Simulation summary

With PET-OMat-S (machine-learned potential), we obtain for InCdTiCl6 (space group P312) a K$_0$ of 16 GPa.

Calculations on Mo at the Ta position ($\mathrm{Mo_{Ta}}$) (site 2 of 3) in Ta$_2$NbW$_3$ (space group C2/m) (1 out of 12) with PBEsol yield an electronic DOS in a window of about ±0.4 eV centered on the Fermi energy of 0.645 states/eV per atom.

With WC, we obtain for SnPbSi$_8$Ge$_8$C$_2$ (space group P1) (remark: doubtful: it includes the strain energy of another functional's geometry) a mixing energy relative to SnSi$_4$Ge$_4$C and PbSi$_4$Ge$_4$C in the Cm structure of 0.727 meV/atom.

As measured, undoped InGaZnO4 (R-3m) has a band gap of 3.5 eV (single crystal). With PBE0, we obtain for Nb at the Zn position ($\mathrm{Nb_{Zn}}$) in InGaZnO$_4$ (space group R3m) (1 out of 4) (remark: doubtful: the moment doesn't fit the electron count, so bands are partly filled on this k-mesh) a computed widest gap in the density of states around E$_F$ of 2.651 eV, a computed ε(lowest unoccupied) − ε(highest occupied) of 0.000 eV, a total magnetization of the cell of 2.25 μB and a largest atomic spin magnetic moment of 1.515 μB.

With r2SCAN, we obtain for Na$_2$Ta$_2$SeS$_3$ (space group P3m1) (remark: doubtful: it includes the strain energy of another functional's geometry) a formation energy of -1.3 eV/atom.

With HSE06, we obtain for Al at the Rh position ($\mathrm{Al_{Rh}}$) in MnRh$_2$S$_4$ (space group I4$_1$/amd) (1 out of 8) a computed widest gap in the density of states around E$_F$ of 1.948 eV, a computed ε(lowest unoccupied) − ε(highest occupied) of 1.948 eV, a total magnetization of the cell of 0.000 μB and a largest atomic spin magnetic moment of 4.417 μB.

With r2SCAN, we obtain for a neutral B interstitial defect ($\mathrm{B_{i}}$) in LaHfP$_2$ (space group R$\bar{3}$m) (28-atom supercell) a largest host-atom relaxation distance of 0.418 Å.

With HSE06, we obtain for S at the N position ($\mathrm{S_{N}}$) (3-fold site) in a sheet of W$_2$N$_3$ (1 out of 21) (remark: doubtful: the cell isn't fully relaxed) an electronic DOS in a window of about ±0.4 eV centered on the Fermi energy of 0.202 states/eV per atom.

With r2SCAN, we obtain for ZrTiAs$_2$Te$_2$ (space group Imm2) a lattice parameter a of 3.669 Å, a b of 5.352 Å, a unit-cell edge length c of 13.27 Å, a density ρ of 6.935 g/cc, a mean distance to the closest neighbouring atom of 2.765 Å and a mean bond length at the Te site for 4-fold coordination of 2.928 Å.

With LDA, we obtain for Ta at the Y position ($\mathrm{Ta_{Y}}$) in Mg$_3$Y$_3$Ir$_2$Zn (space group P31m) (1 out of 9) (remark: doubtful: it includes the strain energy of another functional's geometry) a substitutional energy of 1.7 eV.

Calculations on Zr$_6$SiSb$_2$ (space group P$\bar{6}$2m) with PBEsol yield a formation energy of -0.8 eV/atom.

With r2SCAN, we obtain for HfCo$_2$P$_2$ (space group P$\bar{3}$m1) a lattice parameter a of 3.649 Å and a unit-cell edge length c of 5.931 Å.